Simulation summary

With PBE0, we obtain for cuprite cuprous oxide (-1.5% biaxial strain in the (001) plane) a computed band gap Eg of 2.69 eV. Experiment gives unstrained Cu2O (cuprite, Pn-3m) a band gap of 2.1 eV.

With MACE-MPA-0 (machine-learned potential), we obtain for MoV2 (Fd-3m, #227) a lowest optical phonon frequency at Γ (imaginary shown as negative) of 136.6 cm-1.